We ran r2SCAN+rVV10 on Ba2HfAs3 in Cmcm and found that its interband contribution to ε2 at 3 eV is 8.9 and its interband contribution to ε2 at 5 eV is 8.5.
When SrCdPF in P4/nmm is calculated with hybrid DFT (HSE06), the calculated smallest direct gap is 2.01 eV and the calculated band gap including spin-orbit coupling is 2.00 eV.
We ran DFT (r2SCAN) on Sc12Ni6P in Im-3 and found that its shear elastic modulus is 31.6 GPa, its Young's modulus of elasticity is 83.9 GPa, its Poisson's ratio (μ) is 0.33, its volumetric mass density is 4.33 g/cm^3, its bulk modulus B is 81.9 GPa and its universal elastic anisotropy index is 0.09.
When ZrMn3Rh4 in Im-3m is calculated with DFT (r2SCAN), the spectral reflectance R(λ) at 450 nm is 49 %, the spectral reflectance R(λ) at 550 nm is 52 %, the spectral reflectance R(λ) at 633 nm is 50 % and the spectral reflectance R(λ) at 650 nm is 51 %.
When K4PdAs2S8 in P-1 is calculated with r2SCAN+rVV10, the number of electrons in occupied 4p states per As atom is 2.7, the number of electrons in occupied 3p states per S atom is 4.7 and the centroid of the occupied S 3p PDOS (E_VBM = 0) is -2.08 eV.
When Y2PtAl6Ge4 in R-3m is calculated with DFT (r2SCAN), the shortest Al–Ge distance is 2.51 Å, the shortest Pt–Al distance is 2.51 Å and the shortest Y–Ge distance is 2.95 Å.
We ran r2SCAN+rVV10 on Na3Pr2TbTe6 in C2/m (remark: 4f levels left out) and found that its energy above the ground-state hull is 2 meV/atom, its volumetric mass density is 5.41 g/cm^3 and its formation energy per atom including spin-orbit coupling is -1.560 eV/atom.
We ran r2SCAN+U on RbNa2UBr6 in R3 and found that its number of electrons in occupied 4p states per Rb atom is 6.0, its centroid of the occupied Rb 4p PDOS (E_VBM = 0) is -11.21 eV, its number of electrons in occupied 6d states per U atom is 1.7, its number of electrons in occupied 5f states per U atom is 3.2, its centroid of the occupied U 5f PDOS (E_VBM = 0) is -0.07 eV and its number of electrons in occupied 4p states per Br atom is 5.5.
When VP4O12 in C2/c is calculated with r2SCAN+U, the density of states effective mass for electrons is 21 m₀, the CB effective density of states at room temperature is 2.4e+21 per cm³, the energy distance to the next-lowest conduction band with the same spin orientation is 0.00 eV, the effective hole mass is 18 m₀, the hole DOS mass mdh is 14 m₀ and the hole effective density of states (Nv) at room temperature is 1.3e+21 per cm³.
We ran r2SCAN shifted to the HSE06 gap on Ba4Cu3SnO9 in Pm-3n and found that its long-wavelength limit of the optical refractive index n∞ is 2.26, its high-frequency dielectric constant ε∞ is 5.12, its n(589 nm) is 2.48, its direct absorption onset at α = 1 μm⁻¹ is 2.77 eV, its calculated energy difference ΔE (absorption onset minus band gap) is 0.45 eV and its direct absorption onset at α = 10 μm⁻¹ is 2.83 eV.
When La4Ni2Pd5 in P2/m is calculated with DFT (r2SCAN), the C_abs/V of a small sphere in water (400–700 nm) is 15 μm²/μm³ and the C_abs/V of a small sphere in water (700–1350 nm) is 6.1 μm²/μm³.
When Pd8Al2Sb in C2/m is calculated with DFT (r2SCAN), the ΔHf is -0.59 eV/atom.
We ran DFT (r2SCAN) on LaCu2AlS4 in I222 and found that its hole effective mass along b is 0.36 m₀, its mh* along a is 0.53 m₀ and its hole mass parallel to the c-axis is 0.60 m₀.
We ran r2SCAN shifted to the HSE06 gap on Sr4(CN2)N2 in Pnma and found that its calculated energy difference ΔE (absorption onset minus band gap) is 0.39 eV, its direct absorption onset at α = 10 μm⁻¹ is 3.10 eV, its direct optical absorption coefficient α at λ = 589 nm is 0.00 per μm and its photovoltaic efficiency limit of a 0.5 μm film from direct optical transitions is 10.6 %.
We ran r2SCAN+rVV10 on KSb2Cl7 in P-1 and found that its electric field gradient Vzz at K is -0.73 ×10²¹ V/m², its η of the EFG at K is 0.87, its magnitude of CQ(K) is 1.06 MHz and its highest pure quadrupole resonance frequency of potassium is 0.591 MHz.
When Fe3GaSn2 in P6/mmm is calculated with DFT (r2SCAN), the spectral reflectance R(λ) at 450 nm is 50 %, the spectral reflectance R(λ) at 550 nm is 52 %, the spectral reflectance R(λ) at 633 nm is 51 % and the spectral reflectance R(λ) at 650 nm is 51 %.